{"compound": "a-HfO2 with an OH site density of 6.7 sites/nm²", "system": "inhibitor layer of pinacolborane (bound by HBpin + H* → BC6H12O2* + H2), 1.19 nm² cell, 0.8 molecules per nm²", "method": "r²SCAN+rVV10", "remark": "one patch of a glass that a learned potential made; sensitive to the site", "A_vdW/A_surface, with A_vdW the area covered by the molecules' van der Waals spheres": 0.31, "largest gap diameter [Å]": 8.3, "average adsorbate height above the surface (to the top atom of each molecule) [Å]": 4.0}
{"compound": "slab model of the orthorhombic Pca21 Hf0.5Zr0.5O2 (011) surface (free-standing, 10 cation layers)", "system": "polar axis c, Hf and Zr in alternate planes, bare", "method": "r²SCAN on r²SCAN+rVV10 geometries", "remark": "not checked against measurements; includes the effect of the field from its faces' net charge; it may have no barrier to the lower form; only metastable", "surface excess energy per unit area relative to the parent crystal, averaged over both sides [J/m2]": 1.955, "excess energy over the monoclinic bulk crystal (space group P21/c) [meV per cation]": 512.0}
{"compound": "c-silicon", "system": "N_Si-Al_Si pair, charge -1, spin 1/2, about Cs symmetry, nucleus: Si with 4 Si at 2.35 to 2.36 Å, 3.75 Å from the atom with the most spin, mean of 2 alike", "method": "r²SCAN on HSE06 geometries", "remark": "the isotropic part lacks core polarization", "²⁹Si isotropic hyperfine coupling constant [MHz]": -36.7, "²⁹Si anisotropic HFCC A_aniso (A∥ = A_iso + 2A_aniso) [MHz]": -3.95}
{"compound": "CH3CCH_ads → CH2CCH_ads + H_ads on silicon-terminated TaSi2(10-12)", "method": "harmonic transition-state theory on optB88-vdW//rev-vdW-DF2", "remark": "the same calculation in rev-vdW-DF2 missed its lab check on barriers; the surface itself rearranges", "base-10 logarithm of the per-site reverse rate constant in s⁻¹ at 300 °C and unit coverages": 8.3}
{"compound": "a-SiO2 with an OH site density of 4.1 sites/nm²", "system": "dicarbonyl(methylcyclopentadienyl)(nitrosyl)molybdenum adsorbed, 1.45 nm² cell", "method": "transition-state theory on rev-vdW-DF2//r²SCAN+rVV10", "remark": "not checked against measurements; one patch of a glass that a learned potential made; the slab has a lower form", "Arrhenius activation energy for molecular desorption (250 °C) [eV]": 0.94, "lg(k_des/s⁻¹), molecular desorption, T = 150 °C": 8.1, "lg(k_des/s⁻¹), molecular desorption, T = 250 °C": 10.2, "lg(k_des/s⁻¹), molecular desorption, T = 350 °C": 11.7, "lg(k_des/s⁻¹), molecular desorption, T = 450 °C": 12.7}
{"compound": "aqueous [Cu(C6H4O2)2]²⁻ ion", "system": "square planar, doublet, ligand bound by 4 phenolic O; ligand, in any protonation state: catecholate", "method": "ωB97M-V/SMD//B3LYP-D4 with no outer waters", "Wiberg bond order from Cu to the ligand's phenolic O": 0.23}
{"compound": "beta-gallium(III) oxide", "system": "V_O-S_O pair, charge 0, on the O site with 3 Ga at 1.84 to 1.94 Å, atom: O with 3 Ga at 1.84 to 1.96 Å, 2.8 Å from the defect", "method": "HSE06 ΔSCF on r²SCAN geometries", "remark": "such values missed their lab check", "oxygen 1s core-electron binding energy minus its value at the same site in the defect-free lattice [eV]": 0.18, "O 1s core-level shift with respect to the site-averaged pristine bulk value [eV]": -0.05}
{"compound": "formation of trigonal bipyramidal [TiBr(OH)3(H2O)] (singlet) from distorted octahedral [TiBr(OH)3(H2O)2] (singlet) in water", "system": "balanced by liquid water", "method": "PBE0-D3(BJ)/SMD//B3LYP-D4 with no outer waters", "remark": "not checked against measurements", "standard ΔG at 25 °C [kJ/mol]": 5.7}
{"compound": "amorphous Al2O3 capped with amorphous HfO2", "system": "O atom (bonded to 1 Al at 1.74 Å and 2 Hf at 2.07 to 2.12 Å; 2.3 Å from the defect's centre; 0.5 Å into the amorphous Al2O3 from the interface) at an O vacancy (charge 0; 1.9 Å into the amorphous Al2O3 from the interface) in a stack", "method": "HSE06 ΔSCF", "remark": "atoms' shifts narrowly missed their lab check; one small model of the interface", "E_B(O 1s, with defect) − E_B(O 1s, same atom without defect) [eV]": 0.17}
{"compound": "gas-phase reaction CrCp(CO)2(NO) → Cr(CO)2(NO) + Cp", "method": "ωB97M(2)//PBE0-D3(BJ)", "remark": "not checked against measurements; the functionals disagree widely; far from the other functionals", "bond dissociation energy at 298 K (as an enthalpy) [kJ/mol]": 651.4}
{"compound": "gaseous RuBr(CO)4", "system": "name: bromotetracarbonylruthenium", "method": "ωB97M-V without VV10//ωB97X-D3(BJ)", "remark": "not checked against measurements", "mean static electronic polarisability [Å^3]": 17.8}
{"compound": "Si-N bond scission by aqueous HF in Si(NH2)(OH)2-NH2 (a model cluster for Si3N4)", "system": "3 further explicit waters, etchant at 1 mol/L, an alternative to the lowest path found, associative path", "method": "ωB97M-V/C-PCM//B3LYP-D4", "remark": "this method missed its lab check; ωB97M-V's Si-N barriers are far below those from measured etch rates", "maximum Gibbs energy rise from the reactants or any minimum to a later transition state at 25 °C [kJ/mol]": 33.2}
{"compound": "loss of one H atom from adsorbed CHCHC to the Co(0001) surface, leaving CCHC* and H*", "method": "harmonic transition-state theory on r²SCAN+rVV10//rev-vdW-DF2", "remark": "the same calculation in rev-vdW-DF2 missed its lab check on barriers", "lg(k_fwd/s⁻¹) at 200 °C": 5.1, "lg(k_fwd/s⁻¹) at 300 °C": 6.5, "lg(k_fwd/s⁻¹) at 400 °C": 7.5, "base-10 logarithm of the per-site reverse rate constant in s⁻¹ at 300 °C and unit coverages": 7.7}
{"compound": "the gas-phase reaction Cd(OMe)2 → CdH(OMe) + HCHO", "method": "r²SCAN-D4//PBE0-D3(BJ)", "remark": "not checked against measurements", "enthalpy of activation at 298 K (one step) [kJ/mol]": 136.6}
{"compound": "an adatom of S on free-standing monolayer GeS (puckered)", "method": "HSE06 hybrid DFT", "remark": "such sites, shapes and spins missed their lab check", "N_↑ − N_↓ (q = +2) [Bohr magnetons]": 0.0, "N_↑ − N_↓ (q = +1) [Bohr magnetons]": 1, "N_↑ − N_↓ (q = 0) [Bohr magnetons]": 0.0, "N_↑ − N_↓ (q = -1) [Bohr magnetons]": 1, "N_↑ − N_↓ (q = -2) [Bohr magnetons]": 0.0}
{"compound": "the reaction CHCHCHCHC(C)O* → CCHCHCHC(C)O* + H* on Ir(211)", "method": "RPBE//rev-vdW-DF2", "remark": "not checked against measurements", "reaction energy relative to isolated adsorbed species, without coadsorbate interactions [eV]": -0.04}
{"compound": "clean (0001) facet of Ru", "system": "reaction RuO4 → RuO3* + O* at a full inhibitor layer of ethanethiol (bound by EtSH → C2H5S* + ½ H2; 6.3 per nm²), 1.57 nm² cell", "method": "rev-vdW-DF2//r²SCAN+rVV10", "remark": "not checked against measurements; the inhibitors move aside, over an unknown barrier; the top may be a constrained point on the way into the layer", "TS energy relative to separated reactants [eV]": 0.03, "inhibitor-induced shift in transition-state energy (inhibited minus uninhibited surface, each at its best site) [eV]": 4.57}
{"compound": "pristine (110) surface of NiAl", "system": "reaction Hf(NMe2)4 → Hf(NMe2)3* + NMe2* (Hf(NMe2)4 = tetrakis(dimethylamido)hafnium), 0.92 nm² cell", "method": "r²SCAN+rVV10", "remark": "this method missed its lab check on barriers; crowded by its periodic images; the saddle may be that of another motion", "activation barrier relative to the adsorbed state [eV]": 0.68, "TS energy relative to separated reactants [eV]": -1.76}
{"compound": "formation of the SF2Br⁺/F⁻ ion pair in electron collisions with free SF3Br molecules", "method": "r²SCAN-D4//ωB97X-D3(BJ)", "remark": "not checked against measurements", "thermochemical reaction threshold ΔE(0 K) [eV]": 8.56}
{"compound": "Mo(110), with half a layer of O in threefold hollows (2×1)", "system": "C atom (bonded to 3 H and Al, and to Mo of the surface) of intact adsorbed AlMe3, coverage 0.89 per nm²", "method": "PBEsol ΔSCF on r²SCAN+rVV10 geometries", "remark": "not checked against measurements; at best metastable, as a reacted form is lower", "C 1s XPS chemical shift vs. gas-phase Al(CH3)3 (its C bonded to 3 H and Al), corrected by adding the work function of the surface without the adsorbate [eV]": -0.95}
{"compound": "zinc blende Si0.5Ge0.5", "space_group": "F-43m", "system": "Zr_Si defect, an ordered alloy, in its lowest form at each charge", "method": "r2SCAN meta-GGA", "remark": "not checked against measurements", "minimum principal component of the elastic dipole tensor for q = 0 (positive = expansive) [eV]": -6.8, "P_2 (q = 0), elastic dipole tensor eigenvalue with P_1 ≤ P_2 ≤ P_3 (positive for expansion) [eV]": 9.7, "largest eigenvalue of the defect force-dipole tensor at charge 0 (positive when the defect expands the lattice) [eV]": 9.7}
{"compound": "a-InGaZnO4 (low density, 4.75 g/cc)", "system": "Zn atom (bonded to 4 O at 1.89 to 2.07 Å), defect-free, quenched sample 7", "method": "r²SCAN with semicore states", "remark": "such values missed their lab check; a learned potential made the glass", "⁶⁷Zn NMR quadrupolar coupling parameter C_Q [MHz]": 24.3}
{"compound": "amorphous Si3N4, surface groups: 4.3 NH2/nm² + 4.3 NH/nm²", "system": "reaction N-H* + TaCl5 → N-TaCl4* + HCl, 1.16 nm² cell, gas at 10 Pa", "method": "transition-state theory on rev-vdW-DF2//r²SCAN+rVV10", "remark": "this method missed its lab check on sticking probabilities; includes a surface proton's move; its edge-sharing tetrahedra may be unusually reactive; one patch of a glass that a learned potential made; the adsorbed by-product has given its proton to another atom; the slab has a lower form", "common logarithm of the net per-site reaction rate in s⁻¹ at 150 °C, competition from other reactions ignored": 2.9, "common logarithm of the net per-site reaction rate in s⁻¹ at 250 °C, competition from other reactions ignored": 4.0, "common logarithm of the net per-site reaction rate in s⁻¹ at 350 °C, competition from other reactions ignored": 4.0, "common logarithm of the net per-site reaction rate in s⁻¹ at 450 °C, competition from other reactions ignored": 3.9}
{"compound": "an adatom of F on free-standing monolayer 2H-MoS2", "method": "r²SCAN+rVV10", "remark": "not checked against measurements", "E_form (neutral, from F2 gas) [eV]": -0.53}
{"compound": "reactant complex of the gas-phase oxidative addition Ru(chd)(CO)2 + SiH2Cl2 → RuH(SiHCl2)(chd)(CO)2", "system": "singlet; chd: 1,3-cyclohexadiene", "method": "r²SCAN-D4//ωB97X-D3(BJ)", "remark": "not checked against measurements", "enthalpy relative to the separated reactants at 298 K [kJ/mol]": -51.4}
{"compound": "unsupported (001) nanosheet comprising 6 cationic layers of m-ZrO2 (P21/c)", "system": "1×2 cell, bare", "method": "LDA on r²SCAN+rVV10 geometries", "remark": "not checked against measurements", "γ_surf (mean of both faces) [J/m2]": 1.71, "excess energy over the monoclinic bulk crystal (space group P21/c) [meV per cation]": 477.9, "absolute vacuum-level difference between the two surfaces [eV]": 0.00}
{"compound": "Al0.83Sc0.17N (wurtzite), Y content 8.33% of cation sites", "system": "stress-free, one quasi-random Al36Sc8Y4N48 cell, uniform polarization reversal through the layered hexagonal structure", "method": "HSE06 on r²SCAN+rVV10 geometries", "calculated bandgap (at the transition state) [eV]": 3.02}
{"compound": "RuO2 (ruthenium(IV) oxide)", "space_group": "P42/mnm", "system": "H_i defect, most stable site, H next to 1 O, H taken from H2 gas", "method": "PBEsol on rescaled r²SCAN geometries", "remark": "not checked against measurements; run without spin, though r2SCAN would give the crystal moments", "energy of solution ΔE_sol (ZPE not included) [eV]": -0.21, "E_sol incl. r2SCAN ZPE [eV]": -0.01}
{"compound": "Sc-doped layered hexagonal AlN (45.8% of cation sites, layers held flat)", "system": "stress-free, one quasi-random Al26Sc22N48 cell", "method": "r²SCAN+rVV10", "cell length a [Å]": 3.482, "c-axis length [Å]": 4.327}
{"compound": "*Mo(NH2)F2 + *H → *Mo(NH2)F + *HF over Mo/N-terminated β-phase Mo2N(001)", "method": "harmonic transition-state theory on rev-vdW-DF2", "remark": "this method missed its lab check on barriers", "log10 of the forward rate constant in s⁻¹ at 200 °C, per site at unit coverages": -3.8, "log10 of the forward rate constant in s⁻¹ at 300 °C, per site at unit coverages": -0.8, "log10 of the forward rate constant in s⁻¹ at 400 °C, per site at unit coverages": 1.3, "base-10 logarithm of the per-site reverse rate constant in s⁻¹ at 300 °C and unit coverages": 12.2}
{"compound": "pair of bare Ru(0001) and, as its reference, amorphous SiO2 with 4.1 OH/nm²", "system": "initial uptake of MoO2Br2 with no inhibitor, precursor at 10 Pa", "method": "transition-state theory on rev-vdW-DF2//r²SCAN+rVV10 (no better than guessing on published processes)", "remark": "this method missed its lab check on sticking probabilities; first steps on ideal surfaces, not a film's selectivity; one patch of a glass that a learned potential made; the limits are for a further step that takes 1 s or no time; the slab has a lower form; this approach missed its lab check on selectivity; uptake on Ru(0001) may be too high", "lower bound on the base-10 logarithm of the uptake rate on Ru(0001) relative to SiO2 at 250 °C": 3.4, "lower bound on the base-10 logarithm of the uptake rate on Ru(0001) relative to SiO2 at 400 °C": 3.8, "lower bound on the base-10 logarithm of the uptake rate on Ru(0001) relative to SiO2 at 550 °C": 4.0, "upper bound of log_10(r_Ru(0001)/r_SiO2), r = uptake rate, at 250 °C": 6.5, "upper bound of log_10(r_Ru(0001)/r_SiO2), r = uptake rate, at 400 °C": 6.2, "upper bound of log_10(r_Ru(0001)/r_SiO2), r = uptake rate, at 550 °C": 6.0}
{"compound": "Ge–O bond cleavage in GeF3-OGe(OH)3 (a cluster model of GeO2) by HF2⁻ in aqueous solution", "system": "3 further explicit waters, etchant at 1 mol/L, associative path", "method": "ωB97M-V/C-PCM//B3LYP-D4", "remark": "this method missed its lab check; the change with temperature is unreliable", "common logarithm of the transition-state theory (TST) rate per bond per second in 1 molar etchant at 80 °C": 7.2}